## rock-salt MgO, substitutional Li on the Mg site, charge state -1, free-carrier scattering neglected, defect concentration 1 × 10²⁰ cm⁻³
r²SCAN + T-matrix and Boltzmann transport results
remark: this method missed its lab check on dopants that give free carriers
lattice thermal conductivity at 300 K (with only the defect's mass change): 51.2 W/(m K)

## Al4Ca (I4/mmm), off-center Cl on Al's site, the 4e Al site
LAK + defect scattering theory results
remark: not checked against measurements; a host atom left its site as it relaxed
residual resistivity in the dilute limit (averaged over directions): 31.8 μΩ cm per at.%

## amorphous In-Ga oxide (In:Ga = 1:5), Ga atom (bonded to 5 O; 3.05 Å from the defect) at interstitial H (charge -1; as a hydroxyl; nearest metals Ga at 2.5 Å, In at 2.6 Å, Ga at 2.7 Å, Ga at 3.0 Å and Ga at 3.1 Å)
LAK on r²SCAN geometries results
remark: such values missed their lab check; a learned potential made the glass; metals trap two of the electrons, and in HSE06 such forms are almost never as stable as charge +1
quadrupole coupling C_Q of ⁷¹Ga: 17.4 MHz

## 180° domain wall on the (101̄0) plane in wurtzite Zn₀.₅₈₃Mg₀.₄₁₇O, zigzag inversion domain wall IDB*, one random distribution of the alloying elements, 216 sites in the model
HSE06 on r²SCAN+rVV10 geometries results
remark: not checked against measurements
wall energy: 127 mJ/m²
mean barrier for the wall to move one step, held flat: 205 mJ/m²

## CH₃CH₂CH₂CH₂ adsorbate on Pt(111)
r²SCAN+rVV10//rev-vdW-DF2 results
remark: the same calculation in rev-vdW-DF2 missed its lab check
formation energy (against CH4(g) and H2(g)): 1.84 eV

## vacant Ru site at the Si-terminated (210) facet of RuSi (structure type CsCl), unreconstructed surface, lowest-energy termination
RPBE results
remark: not checked against measurements; this ideal face wouldn't be stable in equilibrium
effective formation energy (against the bulk, stoichiometric crystal at 300 °C): -0.20 eV

## amorphous HfO2 with 6.7 OH per nm², reaction O-H* + Ru(EtCp)2 → O-Ru(EtCp)* + EtCpH (Ru(EtCp)2 = bis(ethylcyclopentadienyl)ruthenium) at a full inhibitor layer of butylphosphonic acid (bound by BuPO3H2 + OH* → PC4H10O3* + H2O; 3.3 per nm²), less one molecule per cell,, 1.19 nm² cell, gas at 10 Pa
transition-state theory on r²SCAN+rVV10 results
remark: not checked against measurements; an unconfirmed saddle; one patch of a glass that a learned potential made; with estimated vibrations
Arrhenius activation energy of the reaction from the adsorbed state (250 °C): 2.09 eV
log10 of the prefactor of the reaction from the adsorbed state in s⁻¹ (250 °C): 12.2
log10 of the rate constant of the reaction from the adsorbed state in s⁻¹ (250 °C): -7.8
log10 of the reverse rate constant in s⁻¹ (250 °C): 12.1
log10 of the reaction probability per collision (250 °C): -13.6

## the gas-phase reaction Te(OtBu)2 + H2O → Te(OH)(OtBu) + tBuOH
transition-state theory on CCSD(T)//ωB97M-V results
remark: not checked against measurements; the barrier from the reactants' complex may be much higher
log10 of the rate per molecule in s⁻¹ under 100 Pa of the co-reactant (200 °C): -5.1
log10 of the rate per molecule in s⁻¹ under 100 Pa of the co-reactant (300 °C): -3.8
log10 of the rate per molecule in s⁻¹ under 100 Pa of the co-reactant (400 °C): -2.9

## NiCl₂(101̄4) with a single extra NiCl₂ formula unit, reaction Ni* + 2 Cl* + CH4(g) → NiCl(CH3)(g) + HCl(g) at the added Ni atom (originally bonded to 4 Cl), 1.44 nm² slab cell
rev-vdW-DF2//r²SCAN+rVV10 results
remark: r2SCAN+rVV10 missed its lab check on which materials etch
overall reaction energy per atom removed: 2.89 eV

## single gas-phase pair of neutral In and Bi atoms, lowest-lying state found, central collision (b = 0), energy in the centre-of-mass frame
scalar-relativistic ωB97M-V results
remark: not checked against measurements
distance of closest approach (at 300 eV): 1.040 Å
distance of closest approach (at 1000 eV): 0.778 Å
distance of closest approach (at 3000 eV): 0.571 Å

## cluster of 6 Pt atoms on a MoS₂ monolayer, most stable structure located, not reacted with the substrate
DFT (PBEsol) results
remark: the same calculation in r2SCAN+rVV10 missed its lab check; the program warned about an electronic state
binding energy per atom against free atoms (positive if bound): 4.50 eV

## a-SiO₂ with a surface OH coverage of 4.1 per nm², reaction O-[C3H9Si]* + Mo(NtBu)2(NMe2)2 → O-Mo(NtBu)2(NMe2)* + [C3H9Si]NMe2 (Mo(NtBu)2(NMe2)2 = bis(tert-butylimido)bis(dimethylamido)molybdenum) at a full inhibitor layer of (dimethylamino)trimethylsilane (bound by SiMe3(NMe2) + H* → SiC3H9* + C2H7N; 2.8 per nm²), in-plane cell area 1.45 nm²
ωB97M-V//r²SCAN+rVV10 results
remark: not checked against measurements; one patch of a glass that a learned potential made; the slab has a lower form
reaction energy (from the separated reactants to the adsorbed products): 0.89 eV
reaction energy (from the separated reactants to the separated products): -0.01 eV

## CHCCHCCHCO* fragmentation step giving CHCCHCCH* + CO* on an Ru(0001) slab
optB88-vdW//rev-vdW-DF2 results
remark: the same calculation in rev-vdW-DF2 missed its lab check
activation barrier from the adsorbed reactant: 0.92 eV

## TiN (100), bare, reaction [C4H7O]* + HfCl4 → Cl* + [C4H7O]HfCl3* at a full inhibitor layer of butanal (bound by butanal → C4H7O* + ½ H2; 5.6 per nm²), less one molecule per cell,, 1.78 nm² slab cell, gas phase at 10 Pa
transition-state theory on optB88-vdW//r²SCAN+rVV10 results
remark: not checked against measurements; from a constrained structure, not a true saddle; in the adsorbed product the ligand only bridges to the surface; the rate leaves out the wait in a deeper state, so may be far too fast; the top may be a constrained point on the way into the layer; with estimated vibrations
log10 of the net rate per site in s⁻¹, ignoring competing reactions (150 °C): 2.6
log10 of the net rate per site in s⁻¹, ignoring competing reactions (250 °C): 2.0
log10 of the net rate per site in s⁻¹, ignoring competing reactions (350 °C): 1.4

## transition state of the gas-phase oxygen transfer RuO4 + CO → RuO3 + CO2, reaction path with spin multiplicity 1
ωB97X-D3(BJ) results
remark: spin-contaminated
magnitude of the imaginary frequency: 820 cm-1
total Hirshfeld charge on the first reactant's atoms: -0.09 e
magnitude of the net spin population on the first reactant's atoms: 0.37

## h-BN (P6₃/mmc, hexagonal), substitutional Ir on the B site
r²SCAN+rVV10 results
remark: the spin is unsure
local moment on the Ir atom (charge -1, in its PAW sphere): 0.44 μB
local moment on the Ir atom (charge -3, in its PAW sphere): 0.47 μB

## nitrogen-doped polar orthorhombic Hf₀.₅Zr₀.₅O₂ (space group Pca2_1), N on 3.12% of anion sites, compensating V_O on 1.56% of O sites, zero pressure, single Hf₁₆Zr₁₆O₆₁N₂ SQS realization, uniform (no nucleation or domain walls) switching through the tetragonal phase
r2SCAN meta-GGA results
remark: not checked against measurements
switching barrier: 50.8 meV per formula unit
energy of the reversed state relative to the start, with the dopants left in place: 11.4 meV per formula unit
spontaneous polarization (half the charge switched along c): 47.9 μC/cm²

## SiH3N(C(CH3)(NCH(CH3)2))(CH(CH3)2) adsorbed on Si-terminated CoSi2(111)
rev-vdW-DF2 results
remark: this method missed its lab check on binding energies
harmonic free energy of adsorption at 10 Pa (200 °C): 0.54 eV
harmonic free energy of adsorption at 10 Pa (300 °C): 0.84 eV
harmonic free energy of adsorption at 10 Pa (400 °C): 1.14 eV

## a 4-atom Cu cluster on bare GaAs(110), unreacted with the surface
HSE06+D3(BJ)//r²SCAN+rVV10 results
remark: the same calculation in r2SCAN+rVV10 missed its lab check; an atom lies within the surface; rests on an intact structure that is metastable against reacting with the surface; the flat form isn't level
energy of the heaped or upright form less the flat-lying form: -0.17 eV

## hydrogenated amorphous Si network (H₁₂Si₁₀₈) in which 10% of the atoms are H, reaction Si-Si + NH3 → Si-NH2 + H-Si of one molecule with one Si-Si bond, 3 typical bonds, averaged
rev-vdW-DF2 on r²SCAN+rVV10 geometries results
remark: barely checked against measurements; a learned potential made the glass; probably about 0.2 eV too low, to judge by coupled cluster on molecules; many such bonds gave no path; at some sites a higher saddle may lie on the way; at some sites it includes the molecule's move from another atom, where it may react more easily
activation barrier (from the molecule's lowest state beside the bond): 2.39 eV

## H-transfer step from adsorbed AlH₂Br to the W(110) surface, AlH₂Br* → AlHBr* + H*
optB88-vdW//rev-vdW-DF2 results
remark: the same calculation in rev-vdW-DF2 missed its lab check
activation barrier from the adsorbed reactant: 0.03 eV
energy of the transition state relative to the gas-phase reactant: -3.26 eV

## the reaction Al(CH3)2I* → Al(CH3)I* + CH3* on Al-terminated γ-TiAl(110)
harmonic transition-state theory on r²SCAN+rVV10//rev-vdW-DF2 results
remark: the same calculation in rev-vdW-DF2 missed its lab check on barriers; the slab's lower magnetic state isn't used; a reactant or product has no intact minimum
log10 of the backward rate constant in s⁻¹ (300 °C, per site at unit coverages): 12.0

## the gas-phase dissociative ionization e⁻ + MoO2(OH) → MoO(OH) + O⁺ + 2 e⁻
PBE0-D3(BJ)//ωB97X-D3(BJ) results
remark: not checked against measurements
thermochemical threshold energy at 0 K: 19.93 eV

## single gas-phase pair of neutral V and Ir atoms, for the lowest state found, signed by the polarity of the iridium end
scalar-relativistic r²SCAN results
dipole moment (1.3 Å apart): -0.09 D
dipole moment (1.4 Å apart): -0.29 D
dipole moment (1.5 Å apart): -0.45 D
dipole moment (1.6 Å apart): -0.69 D
dipole moment (1.8 Å apart): -1.87 D